crystal; space group; system; functional; remark; result
ordered Hf0.5Zr0.5O2; #7; Mg_{Hf}, polar orthorhombic phase, Hf and Zr in alternate (001) planes, charge -1, C1 symmetry, atom: the defect's Mg, with 7 O as neighbours; r2SCAN; -; "highest local vibrational mode (LVM) frequency with only this atom allowed to move 337 cm^-1; ν̃_E (intermediate-stiffness axis, all other atoms fixed) 285 cm^-1; Einstein wavenumber along the softest principal axis (all other atoms fixed) 249 cm^-1"
single Cd atom on free-standing monolayer 1H-MoTe2 with a single Mo vacancy; -; -; RPBE on r2SCAN+rVV10 geometries; the same calculation in r2SCAN+rVV10 missed its lab check; "E_ads at the most favorable site, referenced to the isolated atom, positive for binding 0.47 eV; energy at the penetration transition state, referenced to the free atom 0.52 eV; lowest-energy-site energy with respect to an adatom on the pristine monolayer -0.61 eV; ETS for penetration vs. adatom on the pristine sheet 0.37 eV"
h-boron nitride; #194; Al_{B}-O_{N}, at the measured lattice, charge -1, atom: B with 2 N at 1.42 to 1.44 Å and 1 O at 1.43 Å, 1.4 Å from the defect; r2SCAN ΔSCF; such values missed their lab check, which had only other elements; B 1s initial-state CLS vs. defect-free bulk 0.59 eV
chlorine-passivated α-Al2O3(0001), 5.1 terminal Cl + 5.1 bridging OH per nm²; -; "N atom (in C4H13N2Si; bonded to 2 C and Si, and to Al of the surface) of the adsorbed product of the step O-H* + SiH(NMe2)3 → O-SiH(NMe2)2* + HNMe2, coverage 0.73 per nm²"; HSE06 ΔSCF on r2SCAN+rVV10 geometries; "its lab check passed, but had no case like this; the product may have lower forms"; N 1s BE (vs. E_vac of the adsorbate-free surface, one-point calibration to experiment) 406.81 eV
polar orthorhombic (Pca21) ZrO2 with Ga on 6.25% of the cation sites and compensating vacancies on 1.56% of the O sites; -; clamped to the polar phase's (001) plane at -2% biaxial strain, in its own lowest orientation, one quasi-random Zr30Ga2O63 cell; HSE06 on r2SCAN+rVV10 geometries; not checked against measurements; calculated bandgap (counting any defect levels) 5.13 eV
alpha-quartz silica; #154; As_{Si}-Ga_{Si}, charge -1, spin 1/2, about C1 symmetry, nucleus: Si with 4 O at 1.60 to 1.63 Å, 2.96 Å from the atom with the most spin; DD-PBE0 on HSE06 geometries; this charge is never the stable one; spin-up minus spin-down electron count in the atom's Voronoi cell -0.001 electrons
B diffusion along the Rh(111)/O-terminated α-quartz SiO2(0001) coincidence interface; -; matched at 13:4 surface cells, rotated by 13.9°, SiO2 strained by -1.5% and -1.5%; PBEsol; "the same calculation in r2SCAN missed its lab check; an idealized interface; metastable, as the host can rebuild around the defect; a path might leave an antisite behind; some host atoms leave their sites in the lowest form"; "Em of interstitial B along [-101] 1.10 eV; Em of interstitial B along [1-21] 1.10 eV"
3C-silicon carbide; -; Co_{i}, charge +1, 2 unpaired electrons, no free-carrier scattering; HSE06 (partly with r2SCAN force constants) + T-matrix and Boltzmann transport; "the same calculation in r2SCAN missed its lab check on dopants that give free carriers; the defect's scattering is probably a little low; leaves out scattering by the defect's spin or reorientation; may not be converged in the phonon mesh; from a small supercell, whose images affect the defect strongly"; "κ_lat(300 K) at a defect concentration of 1×10¹⁷ cm⁻³ 537 W m-1 K-1; lattice component of the thermal conductivity at 300 K with 1 × 10¹⁸ defects per cm³ 511 W m-1 K-1; 300 K lattice thermal conductivity at a defect density of 1E19 cm-3 402 W m-1 K-1; κph (T = 300 K, N_def = 1 × 10²⁰ cm⁻³) 215 W m-1 K-1"
CH2CH* → CH2* + CH* on Al/Ru-terminated RuAl(110); -; -; RPBE//rev-vdW-DF2; not checked against measurements; reaction energy at infinite separation of the adsorbed species -0.11 eV
monoclinic zirconia; -; Mg_{Zr}-Ta_{Zr}, charge 0, spin 1/2, about C1 symmetry; HSE06; this charge is never the stable one; "total magnesium spin population 0.00 electrons; total oxygen spin population 1.03 electrons; total tantalum spin population 0.00 electrons; total zirconium spin population -0.03 electrons"
cleavage of the Si–N bond by aqueous H2F3⁻ in the Si(CH3)(NH2)2-NHSiH3 cluster model of SiCN; -; 3 further explicit waters, etchant at 1 mol/L, associative path; PBE0-D3(BJ)/SMD//B3LYP-D4; this method missed its lab check; "relative Gibbs energy of intermediate 3 (adduct, 25 °C, separated reactants = 0) -40.6 kJ mol⁻¹; G_rel of the 4th intermediate (adduct, 25 °C, separated reactants as reference) -16.9 kJ mol⁻¹; Gibbs energy of the hydrogen-transfer transition state TS5 referenced to infinitely separated reactants at 25 °C -17.7 kJ mol⁻¹; ΔG(INT5, adduct) at 25 °C relative to separated reactants -15.8 kJ mol⁻¹; free energy of the sixth transition state (Si-N bond breaking) relative to the isolated reactants at 25 °C -7.5 kJ mol⁻¹; Gibbs free energy of the product complex relative to the separated reactants at 25 °C -61.1 kJ mol⁻¹"
Si-O bond breaking by HF(aq) in SiO2 modeled as a Si(OH)2F-OSiH3 cluster; -; 6 further explicit waters, etchant at 1 mol/L, an alternative to the lowest path found, associative path; LC-ωPBE-D3(BJ)/SMD//B3LYP-D4; this method missed its lab check; Gibbs energy of activation at 25 °C taken as the largest increase from the reactants or any preceding minimum 43.4 kJ mol⁻¹